First-principles data

Calculations on the reaction S (adatom) + Si (top layer) → S (top layer) + Si (adatom) (an adatom's exchange into the top layer) on clean Si(001) 2×1 (2.36 nm² cell) with transition-state theory on HSE06-D3(BJ)//r²SCAN+rVV10 (remark: not checked against measurements; a bare dimer is flat rather than buckled in some state; its electronic state is in doubt) yield a log10 of the rate constant in s⁻¹ at 400 °C of -2.2, a log10 of the rate constant in s⁻¹ at 600 °C of 1.3, a log10 of the rate constant in s⁻¹ at 800 °C of 3.5 and a log10 of the rate constant in s⁻¹ at 1000 °C of 5.0. With rev-vdW-DF2//r²SCAN+rVV10, we obtain for the etch step Cl2(g) → Cl (on 1 Hf and 1 O) + Cl (on 1 Hf) (Cl2 breaking its Cl-Cl bond) on bare monoclinic HfO2(-111) (1.31 nm² cell) (remark: not checked against measurements; a higher saddle may lie on the way; the saddle covers only a later part of the step; the saddle covers only part of the step) a reverse reaction barrier of 0.34 eV. With HSE06, we obtain for Ir on Mo's site in free-standing monolayer 2H-MoS2 (remark: such sites, shapes and spins missed their lab check) a net magnetic moment from spin at q = 0 of 1 μ_B, a d(Ir–S) to the nearest neighbour at q = 0 of 2.33 Å, a Bader partial charge on the Ir atom, cell charge 0 of 0.39 e, a net magnetic moment from spin at q = -1 of 0.0 μ_B, a d(Ir–S) to the nearest neighbour at q = -1 of 2.29 Å and a Bader partial charge on the Ir atom, cell charge -1 of 0.31 e. With HSE06 (partly with r²SCAN force constants) + T-matrix and Boltzmann transport, we obtain for a C-for-As substitution in zincblende aluminum arsenide (charge -1, no free-carrier scattering, 1e20 defects/cm³) (remark: the same calculation in r2SCAN missed its lab check on dopants that give free carriers; the defect's scattering is probably a little low) a ⟨τph-def⁻¹⟩ at 0.5 THz of 0.014 ns⁻¹, a ⟨τph-def⁻¹⟩ at 1 THz of 0.26 ns⁻¹, a ⟨τph-def⁻¹⟩ at 1.5 THz of 1.7 ns⁻¹, a ⟨τph-def⁻¹⟩ at 2 THz of 6.7 ns⁻¹, a ⟨τph-def⁻¹⟩ at 3 THz of 53 ns⁻¹ and a ⟨τph-def⁻¹⟩ at 4 THz of 110 ns⁻¹. With HSE06 on r²SCAN geometries, we obtain for an In atom (neighbours O at 2.07, 2.11, 2.12 and 2.27 Å; nearest metal In at 3.04 Å; 2.11 Å from the defect) at an O vacancy (charge +1; the missing O was bonded to 3 In; nearest metals In at 2.0 Å, In at 2.1 Å, In at 2.5 Å, In at 3.4 Å and In at 3.7 Å) in am-In2O3 (remark: not checked against measurements; a learned potential made the glass; this method's Ga and In couplings were 30 to 70% too small in two measured radicals; the isotropic part lacks core polarization; this form is never the stable one in HSE06) a ¹¹⁵In Fermi contact hyperfine coupling of 1170 MHz, a ¹¹⁵In A-tensor principal value (smallest by absolute value) of 1105 MHz, a principal ¹¹⁵In hyperfine coupling constant of intermediate magnitude of 1108 MHz and a largest-magnitude eigenvalue of the In-115 hyperfine matrix of 1297 MHz. With B3LYP-D4/C-PCM with no outer waters, we obtain for aqueous [Ge(C2H2O3)(OH)2(H2O)] (trigonal bipyramidal, singlet, ligand bound by 1 alcohol O and 1 carboxyl O; ligand, in any protonation state: glycolate) a harmonic wavenumber of the highest-frequency mode of 3789 cm^-1. With LDA, we obtain for SrTiO3 crystallized in a perovskite lattice ((110) film clamped to the lattice of SrRuO3, space group Cc) (remark: not checked against measurements) an E(strained) − E(stress-free) of 1.3 meV per formula unit, an average in-plane stress (tensile positive) of 0.6 GPa and a biaxial strain (positive = tensile) of 0.28 %. With r²SCAN ΔSCF on r²SCAN+rVV10 geometries, we obtain for a surface Al atom (bonded to 6 Ni and 2 Al, and to Ga of the adsorbate; 0.2 Å above the adsorbate-free surface's top heavy atom) beside intact adsorbed GaEt3 on pristine NiAl (110) facet (coverage 1.08 per nm²) (remark: its lab check passed, but had no case like this; its calibration, in a metal, may not carry over; at best metastable, as a reacted form is lower) a BE(Al 2p3/2) relative to the Fermi edge with single-line experimental calibration of 72.81 eV. Calculations on Cd on Al's site in alpha-Al2O3 (R-3c) (charge -1) with PBEsol (partly with r²SCAN force constants) + T-matrix (remark: not checked against measurements; the defect's scattering is probably a little low; a weak resonance can come from the cell's size) yield a resonance frequency for phonon scattering of 3.2 THz. With HSE06, we obtain for As on Ga's site near the interface of Al2O3 on As-terminated In0.5Ga0.5As(001) (8.3 Å into the In0.5Ga0.5As from interface 1, the upper As-terminated (001) face of In0.5Ga0.5As against Al2O3) (remark: one site in one model; this method missed its lab check) a (+2/+1) charge transition level above the VBM of In0.5Ga0.5As of 0.21 eV and a (+1/0) charge transition level above the VBM of In0.5Ga0.5As of 0.44 eV. Calculations on a N-for-O substitution next to a N-for-O substitution in anatase (titanium dioxide) (charge +2, atom: Ti with 4 O at 1.87 to 1.91 Å and 2 N at 1.99 to 2.14 Å, 2.0 Å from the defect) with HSE06 ΔSCF on r²SCAN geometries (remark: such values missed their lab check, which had only other elements) yield a Ti 2p BE shift vs. pristine crystal of -0.85 eV. Calculations on the reaction [CH3O3S]* + Ru(EtCp)2 → EtCp* + [CH3O3S]Ru(EtCp) (Ru(EtCp)2 = bis(ethylcyclopentadienyl)ruthenium) at a full inhibitor layer of methanesulfonic acid (bound by MeSO3H + NH2* → CH3SO3* + NH3; 3.4 per nm²), less one molecule per cell, on a-Si3N4 with 4.3 NH2/nm² and 4.3 NH/nm² (1.16 nm² cell) with ωB97M-V//r²SCAN+rVV10 (remark: not checked against measurements; from a constrained structure, not a true saddle; its edge-sharing tetrahedra may be unusually reactive; one patch of a glass that a learned potential made; the slab has a lower form) yield a TS energy relative to separated reactants of 4.48 eV and an activation energy Ea referenced to the adsorbed state of 5.51 eV.